{"formula": "SiIOCH(CH3)2 on Si/Ti-terminated Ti5Si3(0001)", "xc": "rev-vdW-DF2", "remark": "this method missed its lab check; the program warned about an electronic state", "formation energy, gas references CH4, H2O, SiH4, HI and H2 [eV]": -2.01}
{"formula": "zinc blende ZnO with Li on 4.17% of the cation sites and Y on 4.17% of the cation sites", "case": "stress-free, one quasi-random Zn44Li2Y2O48 cell", "xc": "GGA-PBEsol", "remark": "the same calculation in HSE06 missed its lab check", "calculated band gap (counting any defect levels) [eV]": 0.72}
{"formula": "otherwise clean germanium (001)-(2×1) surface", "case": "reaction PH* → P* + H* (decomposition of an adsorbed fragment; the group's H moves to a surface Ge atom that is bonded to its site) bridging neighbouring atoms of two dimers in one row (Ge and Ge), 2.56 nm² simulation cell", "xc": "r2SCAN+rVV10", "remark": "other bonds change too; the surface rearranged as it relaxed", "R(H-Ge) in the transition-state geometry, new bond [Å]": 1.66, "d(P–H) at the TS (bond cleaved) [Å]": 2.26, "minimum possible magnitude of the imaginary frequency at the saddle point [cm⁻¹]": 600}
{"formula": "clean (0001) surface of β-Si3N4", "case": "surface N atom (bonded to 2 Si, and to Si of the adsorbate; 0.2 Å below the adsorbate-free surface's top heavy atom) beside intact adsorbed SiH2(NHtBu)2, adsorption density 0.67 nm⁻²", "xc": "r2SCAN ΔSCF on r2SCAN+rVV10 geometries", "remark": "its lab check passed, but had no case like this; the surface is metastable, as it has a lower form; partly dissociated, with a bond stretched by over 18%; at best metastable, as a reacted form is lower", "N 1s BE (vs. E_vac of the adsorbate-free surface, one-point calibration to experiment) [eV]": 402.91, "ΔBE(N 1s) vs. the substrate peak [eV]": 0.27, "N 1s CLS in the initial-state approximation, relative to the substrate peak [eV]": 0.18, "final-state component of the N 1s CLS (referenced to the substrate line) [eV]": 0.09}
{"formula": "O vacancy in the vicinity of the a-SiO2/a-HfO2 interface (model no. 2)", "case": "2.6 Å into the amorphous HfO2 from interface 1, total charge 0, reaction: the O vacancy + H2 → 2 H on its cations", "xc": "r2SCAN + transition-state theory with a kT/h prefactor", "remark": "one path at one site in one model; the products have a lower arrangement; not checked against measurements", "decadic logarithm of the ZPVE-corrected rate constant of the reverse reaction in s⁻¹ at 125 °C": -18.0, "decadic logarithm of the ZPVE-corrected rate constant of the reverse reaction in s⁻¹ at 400 °C": -5.1}
{"formula": "hexagonal BN", "case": "B–N complex (B_N–N_B), at the measured lattice, charge 0, atom: B with 2 N at 1.34 to 1.44 Å and 1 B at 1.67 Å, 1.1 Å from the defect", "xc": "HSE06 ΔSCF on r2SCAN geometries", "remark": "such values missed their lab check, which had only other elements", "B 1s core-level shift relative to the perfect crystal [eV]": -1.72}
{"formula": "amorphous 2:1:3 indium-gallium-zinc oxide", "case": "O atom (bonded to 2 In and 1 Zn; 2.57 Å from the defect) at an O vacancy with one H 2.2 Å away (charge -1; as H on metal; the missing O was bonded to 1 Ga and 2 Zn; the metals nearest to the vacant site are In at 1.6 Å, In at 1.8 Å, Ga at 2.5 Å, Zn at 2.6 Å and Zn at 3.2 Å)", "xc": "r²SCAN", "remark": "not checked against measurements; a learned potential made the glass; the structure isn't a minimum in HSE06; metals trap two of the electrons, and in HSE06 such forms are almost never as stable as charge +1; includes a lasting rearrangement of the glass; without the cell's charged background, about 0.2 eV higher per unit of positive charge; with the core hole its sign may differ", "initial-state oxygen 1s core-electron binding energy minus its mean value in the film without defects [eV]": -0.29, "initial-state O 1s core-level binding energy shift relative to the same atom in the defect-free structure [eV]": 0.10}
{"formula": "reaction Al(CH3CH(CH2)CH3)3(g) + 1/2 [Cu(iPr-amd)]2(g) → CuAl(s) + HiPr-amd(g) + 3 CH3C(CH2)CH3(g) + H2(g)", "case": "HiPr-amd: N,N'-diisopropylacetamidine, iPr-amd: N,N'-diisopropylacetamidinate", "xc": "ωB97M-V with measured sublimation enthalpies and rev-vdW-DF2's formation energy of the solid", "remark": "this method missed its lab check", "heat of reaction at 298 K (ΔH) [eV]": 1.05}
{"formula": "HfZrO4 (hafnium zirconium oxide)", "sg": "Pc, No. 7", "case": "C–Y complex (C_O–Y_Zr), ordered phase of the alloy, minimum-energy defect configuration at each q", "xc": "DD-r2SCAN", "remark": "not checked against measurements", "relaxation volume at charge -1, Fermi level at the top of the valence band [Å³]": 10.3, "ΔV_rel (q = -1, E_F = E_C) [Å³]": 8.1, "formation energy shift per percent of tensile biaxial (001) strain, q = -1, at E_F = E_V [meV/%]": -89, "formation energy change per unit tensile strain under [100] uniaxial stress, q = -1, E_F at the valence band maximum [meV/%]": -60}
{"formula": "amorphous Ga-Zn oxide (Ga:Zn = 1:1)", "case": "O atom (bonded to 2 Ga and 1 Zn at 1.83 to 1.93 Å), defect-free, quenched sample 3", "xc": "r2SCAN with semicore states", "remark": "such values missed their lab check; a learned potential made the glass", "C_Q(¹⁷O) [MHz]": 6.15}
{"formula": "the third intermediate in the aqueous cleavage of the Mo-N bond of MoO2(OH)-NHMoO2OH (a cluster model of the oxidised surface of a nitride of Mo) by HO2⁻ (keeping its O-O bond)", "case": "3 further explicit waters, etchant at 1 mol/L, a path on which the metal first binds the new group; at this point: with the bond whole and a new group other than water on the metal", "xc": "ωB97M-V/SMD//B3LYP-D4", "Wiberg bond index of the Mo–N bond to the leaving group": 0.17, "IAO partial charge of the central Mo [e]": 1.90, "net atomic charge of the leaving N from IAO population analysis [e]": -0.97}
{"formula": "(11-21)/[1-100] STGB of close-packed hexagonal Ru", "case": "pulled perpendicular to the grain boundary at fixed cross-section and 0 K, 40-site bicrystal cell, 4.7 Å across at minimum, grains 13 Å thick, energy cutoff of 450 eV", "xc": "r²SCAN", "mean lateral stress at maximum σ_n, tensile stresses positive [GPa]": 16.1, "tangential stress on the boundary plane at the peak normal stress [GPa]": 0.0}
{"formula": "(01-12) surface of α-AlF3 at its hexacoordinate site", "case": "reaction Al(acac)* + 2 F* → Al vacancy + AlF2(acac)(g) at a top Al atom (originally bonded to 6 F), in-plane supercell area: 1.92 nm2", "xc": "rev-vdW-DF2//r2SCAN+rVV10", "remark": "not checked against measurements", "E_des(etch product) [eV]": 4.82}
{"formula": "hydroxylated wurtzite ZnO(10-10), with 3.0 terminal OH, 3.0 bridging OH and 3.0 H2O per nm²", "case": "etch step *Zn + *OH + HF(g) + HF(g) → *Zn-F + HF(g) + H2O(g) (HF turning OH into H2O, with a second HF as the proton's relay), lateral cell size: 1.34 nm²", "xc": "rev-vdW-DF2//r2SCAN+rVV10", "remark": "not checked against measurements; a barrierless path may exist; a higher saddle may lie on the way; the saddle covers only a later part of the step", "barrier height above the first point on the reaction path [eV]": 0.13, "energy of the transition state with respect to the infinitely separated reactants [eV]": -1.28, "maximum energy increase from any state to any later state along the reaction path, counting desorption [eV]": 1.24}
{"formula": "the reactant complex of the gas-phase ligand exchange YCl3 + SiH3N(CH3)2 → Y(N(CH3)2)Cl2 + SiH3Cl", "case": "singlet", "xc": "ωB97X-D3(BJ)", "Y–Cl separation for the bond that undergoes scission in the reaction [Å]": 2.47, "Y-Cl Mayer bond order (bond broken by the reaction)": 0.94, "Si–N separation for the bond that undergoes scission in the reaction [Å]": 1.79, "Si-N Mayer bond order (bond broken by the reaction)": 0.85, "yttrium–nitrogen distance for the bond that the reaction forms [Å]": 2.38, "Mayer bond order of the Y–N bond formed in the reaction": 0.38}
{"formula": "amorphous SiO2 structure of typical density obtained via bond-switching moves", "case": "one HF molecule", "xc": "r2SCAN+rVV10", "remark": "not checked against measurements; the glass is a bond-switching model", "median permeation activation energy E_P (5 cells, maximum along the most favorable pathway through the glass, measured from the free gas) [eV]": -0.10, "permeation barrier height ΔE‡ + ΔZPE (highest point of the easiest path through the glass minus the free gas, median of 5 cells) [eV]": -0.02, "median E_a for diffusion (highest transition state on the easiest route through the glass vs. the most stable site, n = 5 cells) [eV]": 0.45, "ZPE-corrected diffusion barrier (highest point on the lowest-barrier path through the glass, relative to the most stable site, median of 5 cells) [eV]": 0.46}
{"formula": "gaseous SnH2Me2", "case": "name: dihydridodimethyltin", "xc": "binary-encounter-Bethe (BEB) theory on G0W0 levels//ωB97X-D3(BJ)", "remark": "not checked against measurements", "⟨σ_ion v⟩ for Maxwellian electrons at kT_e = 2 eV [m³/s]": 2.9e-16, "⟨σ_ion v⟩ for Maxwellian electrons at kT_e = 3 eV [m³/s]": 2.5e-15, "⟨σ_ion v⟩ for Maxwellian electrons at kT_e = 5 eV [m³/s]": 1.7e-14, "⟨σ_ion v⟩ for Maxwellian electrons at kT_e = 10 eV [m³/s]": 8.7e-14}
{"formula": "amorphous 5:1:6 indium-gallium-zinc oxide", "case": "O atom (bonded to 1 In and 3 Zn; 3.26 Å from the defect) at an O vacancy with one H 2.1 Å away (charge -1; as H on metal; the missing O was bonded to 2 In and 2 Zn; the metals nearest to the vacant site are In at 1.4 Å, Zn at 2.2 Å, Zn at 2.6 Å, Zn at 2.7 Å and In at 2.7 Å)", "xc": "HSE06 on r2SCAN geometries", "remark": "such values missed their lab check; a learned potential made the glass; the structure isn't a minimum in HSE06; it may ionize in a larger cell; metals trap two of the electrons, and in HSE06 such forms are almost never as stable as charge +1", "C_Q(¹⁷O) [MHz]": 3.17}
{"formula": "NbN (niobium nitride)", "sg": "P-6m2, No. 187", "case": "Ni diffusion by exchange with a vacancy, substituting for N, as a complex with a vacant N site", "xc": "optB86b-vdW on r2SCAN geometries", "remark": "not checked against measurements; activation energies built on it missed their lab check", "migration energy in the (001) plane [eV]": 2.49, "upper bound on the 3D migration barrier [eV]": 5.54, "E_saddle,max (solute hops) − E_min (solute–vacancy pair) [eV]": 0.46}
{"formula": "Cu2O(111) (clean surface)", "case": "N atom (bonded to 2 C and Si, and to Cu of the surface) of intact adsorbed SiMe3(NMe2), adsorption density 0.81 nm⁻²", "xc": "HSE06 ΔSCF on r2SCAN+rVV10 geometries", "remark": "its lab check passed, but had no case like this; another termination may be more stable; the surface is metastable, as it has a lower form", "N 1s BE (vs. E_vac of the adsorbate-free surface, one-point calibration to experiment) [eV]": 404.94}
{"formula": "monoclinic Ga2O3", "case": "Fe interstitial defect, defect conc. 1E20/cm3, q = +3, 5 unpaired e⁻, excl. free-carrier scattering", "xc": "PBEsol (partly with r2SCAN force constants) + T-matrix and Boltzmann transport", "remark": "the same calculation in r2SCAN missed its lab check on dopants that give free carriers; the defect's scattering is probably a little low; leaves out scattering by the defect's spin or reorientation; the longest shear waves are probably too slow; rough, as a distortion around the defect is nearly unstable", "mean phonon-defect scattering rate τ⁻¹ at a frequency of 1 THz [ns⁻¹]": 3.1}
{"formula": "(-111) facet of monoclinic ZrO2 hydroxylated to 4.5 bridging OH sites per nm²", "case": "band of the Zr-O stretch of O bonded to Hf and Zr (mixed with the antisymmetric Zr-O stretch of O bonded to Hf and three Zr; one mode per cell) at the reacting site before the step O-H* + O-HfCl3* → (O)2HfCl2* + HCl (earlier: HfCl4 binds at O-H and loses Cl as HCl), slab model with a cell area of 1.3 nm²", "xc": "GGA-PBEsol", "remark": "not checked against measurements; less sure, as it couples to atoms that were held; rough, from few k-points", "IR intensity per cell summed over both in-plane directions [km/mol]": 420}
{"formula": "O-vacancy defect near the interface between GeO2 and Ge(001)", "case": "2.1 Å into the amorphous GeO2 from interface 1, total charge 0, reaction: Ge-Ge + HF → Ge-F + H-Ge", "xc": "RPBE", "remark": "one path at one site in one model; not checked against measurements", "E_TS − E(site⁰) − E(HF, gas) [eV]": 2.25, "final-state energy relative to the isolated neutral site and gas-phase HF [eV]": 0.76}
{"formula": "VC (vanadium carbide)", "sg": "Fm-3m, No. 225", "case": "B_i diffusion", "xc": "r²SCAN", "remark": "not checked against measurements; run without spin, though r2SCAN would give the crystal moments", "3D migration energy barrier E_m without zero-point correction [eV]": 2.24, "E_m (3D diffusion, with ZPE) [eV]": 2.24}